DFT results

Crystal & System & Theory & Remark & Hf 4f7/2 binding energy shift relative to the substrate peak [eV] \\
\hline
clean (-111) face of HfO2 in the monoclinic phase & surface Hf atom (bonded to 6 O, and to S of the adsorbate; 1.3 Å below the adsorbate-free surface's top heavy atom) beside reacted EtSH (split into C2H5S (on Hf) and H (on O)), surface coverage 0.76 nm⁻² & HSE06 ΔSCF on r²SCAN+rVV10 geometries & its lab check passed, but had no case like this; other products may be lower; less sure for a transition metal in a compound & -0.18 \\